Simulation summary

HfSc5Rh4In6 (Amm2, #38) / OFR2 (remark: doubtful: it includes the strain energy of another functional's geometry) / energy relative to the composition-weighted average of Hf3Rh2In3 and Sc3Rh2In3 in their P-62m forms -2.688 meV/atom